Calculated properties

The etch step (*Si)SiH3 + HCl(g) → *SiH + SiH3Cl(g) (HCl breaking the last Si-Si back bond) on H-terminated Si(111) with one H per top-layer Si atom (1.15 nm² supercell) was studied in ωB97M-V//r²SCAN+rVV10 (remark: r2SCAN+rVV10 missed its lab check on barriers), where its intrinsic activation energy (relative to the adsorbed reactant) equals 1.55 eV, its relative energy of the transition state, with the separated reactants as zero equals 1.40 eV, its E_TS − E_products(ads) equals 2.24 eV and its E_a,overall (largest rise from any state to a later one, incl. desorption) equals 1.55 eV.

the third transition state in the aqueous cleavage of the Si-Si bond of Si(OH)3-SiH2OH (a cluster model of silicon) by OH⁻ (3 further explicit waters, etchant at 1 mol/L, associative path; at this point: H transfer) was studied in B3LYP-D4/C-PCM, where its Si–Si_LG distance (LG: leaving group) equals 4.081 Å and its magnitude of the imaginary frequency ν‡ equals 1045 cm-1.

Within r²SCAN+rVV10, the etch step (*Ge)2(*GeH)SiH + HCl(g) → (*Ge)2SiHCl + *GeH2 (HCl breaking the Si-Ge dimer bond) on Si0.5Ge0.5(100)-(2×1), with one H on each dimer atom (Si site, starting bonds (Å): H 1.49, Ge 2.38, Ge 2.39, Ge 2.44, cell 1.22 nm²) (remark: one random arrangement of the alloy) is found to have a d(Si–Cl) of the new bond in the product of 2.07 Å and a d(Ge–H) of the new bond in the product of 1.52 Å.

Within CCSD(T)//ωB97X-D3(BJ), the ligand redistribution GeCl4(g) + SiH2I2(g) → GeCl3I(g) + SiH2ClI(g) (remark: not checked against measurements) is found to have an enthalpy of reaction at 298 K of -20.9 kJ mol⁻¹.

Within LDA on r²SCAN+rVV10 geometries, a short-circuited Ag(111)/HfO2(001)/Ag(111) capacitor with a polar Pca2_1 film (sharp-interface monodomain model, 8 cation planes, fcc Ag strained to the film's in-plane cell, cubic fluorite reference for P) (remark: not checked against measurements) is found to have an out-of-plane internal field E_int in the film (positive if parallel to the polarization) of -2.3 MV/cm.

Within optB88-vdW//rev-vdW-DF2, SiHCl2* dissociation to SiCl2* + H* on the NiSi(111) surface exposing both Ni and Si (remark: not checked against measurements) is found to have a reaction energy relative to isolated adsorbed species, without coadsorbate interactions of -0.50 eV.

Ag replacing Si (Ag_Si) in β-carborundum (uncharged, 3 unpaired e⁻) was studied in HSE06 (partly with r²SCAN force constants) + T-matrix and Boltzmann transport (remark: the same calculation in r2SCAN missed its lab check; leaves out scattering by the defect's spin or reorientation; may not be converged in the phonon mesh; from a small supercell, whose images affect the defect strongly), where its κ_ph (T = 300 K, n_def = 1 × 10¹⁷ cm⁻³) equals 536 W/(m K), its lattice thermal conductivity (LTC) with 1 × 10^18 defects/cm^3 at T = 300 K equals 509 W/(m K), its 300 K lattice thermal conductivity at a defect density of 1E19 cm-3 equals 411 W/(m K) and its phonon thermal conductivity at 300 K and a defect density of 1 × 10²⁰ cm⁻³ equals 207 W/(m K).

the reaction Si2Cl6* → 2 SiCl3* on Si-terminated hexagonal MoSi2(10-11) was studied in harmonic transition-state theory on r²SCAN+rVV10//rev-vdW-DF2 (remark: the same calculation in rev-vdW-DF2 missed its lab check on barriers; a lower path, on which other bonds change too, may exist; only an estimate, as no saddle converged), where its lg(k_fwd/s⁻¹) at 200 °C equals -3.2, its lg(k_fwd/s⁻¹) at 300 °C equals -0.3, its lg(k_fwd/s⁻¹) at 400 °C equals 1.7, its base-10 logarithm of the per-site reverse rate constant in s⁻¹ at 300 °C and unit coverages equals -7.2 and its log10 γ at 300 °C, γ = reaction probability per gas-surface collision equals -12.8.

A N monovacancy neighboring As replacing N (V_N–As_N) in wurtzite gallium(III) nitride (charge +3, atom: As with 4 Ga at 2.24 to 2.32 Å, part of the defect) was studied in PBEsol ΔSCF on r²SCAN geometries (remark: such values missed their lab check), where its As 3d core-level shift with respect to As_Ga in the +2 charge state equals -3.27 eV.

A tin–oxygen divacancy (V_Sn–V_O) in rutile stannic oxide [P42/mnm, tetragonal] (ground-state structure at each charge state q) was studied in r²SCAN (remark: not checked against measurements), where its relaxation volume ΔV_rel of the -1 charge state, Fermi energy at the valence band edge equals 5.6 Å^3 and its relaxation volume for q = -1, E_F at the CBM equals -3.0 Å^3.

Gd-doped zinc-blende Al0.83Sc0.17N (12.5% of cations replaced) (fully relaxed, single Al34Sc8Gd6N48 SQS) was studied in GGA-PBEsol (remark: not checked against measurements), where its cell length a equals 4.566 Å.

An O atom (bonded to 2 Ga and 1 Zn; 3.84 Å from the defect) at an O vacancy (charge 0; the missing O was bonded to 3 Ga; nearest metals Ga at 1.4 Å, Ga at 1.6 Å, Ga at 2.3 Å, Ga at 3.4 Å and Zn at 3.4 Å) in amorphous oxide of Ga and Zn in the atomic ratio 2:1 was studied in r²SCAN (remark: not checked against measurements; a learned potential made the glass; with the core hole its sign may differ), where its initial-state chemical shift of the O 1s binding energy from its mean in the defect-free film equals -0.50 eV and its change in the atom's initial-state O 1s binding energy on introducing the defect equals -0.07 eV.

Within r²SCAN-D4//ωB97X-D3(BJ), the gas-phase dissociative ionization e⁻ + TaF3Cl2 → TaF3Cl⁺ + Cl + 2 e⁻ (remark: not checked against measurements) is found to have a reaction threshold energy from thermochemistry at 0 K of 11.69 eV.

an isolated pair of neutral Be and Bi atoms (lowest electronic state found, head-on collision, by centre-of-mass energy) was studied in scalar-relativistic ωB97M-V (remark: not checked against measurements), where its distance of closest approach r_0 at E = 300 eV equals 0.627 Å, its distance of closest approach r_0 at E = 1000 eV equals 0.4104 Å and its distance of closest approach r_0 at E = 3000 eV equals 0.2619 Å.

Within RPBE-D3//r²SCAN+rVV10, Hf(NEt2)4 adsorbed on α-cristobalite SiO2(101) with 4.9 single silanols per nm² (coverage 0.61 per nm², reacted: HfC16H41N4 (with H from the surface, on O)) (remark: the same calculation in r2SCAN+rVV10 missed its lab check; other products may be lower) is found to have a reactive adsorption energy from the gas (negative if exothermic) of -1.69 eV.

Within ωB97M-V//ωB97X-D3(BJ), the removal of one hydrogen atom from an isolated OCH3 molecule to leave HCHO (parent molecule: methoxy radical) (remark: not checked against measurements) is found to have a BDE at 0 K of 0.95 eV.

(1-ethyl-1,4-cyclohexadiene)(ethylbenzene)ruthenium adsorbed on a full inhibitor layer of aniline (bound by aniline → C6H6N* + ½ H2; 4.5 per nm²) on clean (100)-oriented TiN surface (surface cell area 1.78 nm²) was studied in optB88-vdW//r²SCAN+rVV10 (remark: not checked against measurements; its electronic state is in doubt), where its molecular ΔE_ads (negative for binding) equals -0.77 eV.

Within r²SCAN + transition-state theory with r²SCAN vibrations, a Rh interstitial (Rh_i) in Rh2Si [Pnma, orthorhombic] (remark: this method missed its lab check on diffusion in compounds) is found to have a lg D of the migrating defect in the [001] direction (c axis), D in cm² s⁻¹, 300 °C of -5.8.

Within r²SCAN ΔSCF, interstitial H neighboring Al replacing Hf (H_i–Al_Hf) in m-hafnium dioxide (charge -2, atom: Al with 6 O at 1.84 to 2.23 Å, part of the defect) (remark: such values missed their lab check, which had only other elements) is found to have an Al 2p core-level shift with respect to Al_Hf in the -1 charge state of -0.41 eV, an initial-state contribution to the Al 2p core-level shift relative to substitutional Al on the Hf site in charge state -1 of -0.40 eV and a final-state contribution to the Al 2p core-level shift relative to Al on the Hf site in charge state -1 of -0.01 eV.

The etch step (*N)2(*NH)Si(OH) + HF(g) → (*N)2SiF(OH)···*NH2 (HF adding across the Si-N back bond (to *NH), with a neighbouring group of the surface as the proton's relay) on β-Si3N4(0001) with OH and NH coverages of 6.0 and 6.0 nm⁻² (cell area 1.50 nm²) was studied in HSE06-D3(BJ)//r²SCAN+rVV10 with a CCSD(T) cluster correction (remark: not checked against measurements; the surface is metastable, as it has a lower form), where its E_ads of the reactant (negative if bound) equals -0.39 eV and its energy of reaction (infinitely separated reactants to product) equals 0.52 eV.

Ti2InC [P63/mmc] was studied in TASK (remark: not checked against measurements), where its total Fermi surface area, summed over both spins equals 15.4 Å⁻², its v_F (Fermi-surface average) equals 5.61 ×10⁵ m/s and its electronic density of states at the Fermi energy, N(E_F) equals 0.266 states/(eV atom).

Within scalar-relativistic r²SCAN, an isolated pair of neutral C and Ni atoms (lowest electronic state found, relative to the separate atoms) (remark: not checked against measurements) is found to have an interaction energy at a separation of 1.4 Å of -3.102 eV.

the gas-phase dissociative ionization e⁻ + OSiMe3 → SiMe3⁺ + O + 2 e⁻ (parent molecule: trimethylsiloxyl radical) was studied in r²SCAN-D4//ωB97X-D3(BJ) (remark: not checked against measurements), where its reaction threshold energy from thermochemistry at 0 K equals 11.30 eV.

Within LAK on r²SCAN geometries, an O atom (bonded to 2 Ga and 1 Zn; 2.97 Å from the defect) at interstitial H (charge -1; as H on metal; nearest metals Zn at 1.7 Å, Ga at 1.7 Å, Ga at 3.1 Å, In at 3.4 Å and In at 3.4 Å) in InGaZnO4 in the amorphous state (remark: such values missed their lab check; a learned potential made the glass; usually not the lowest form at this charge; includes a lasting rearrangement of the glass) is found to have a nuclear quadrupole coupling constant C_Q of ¹⁷O of 3.31 MHz.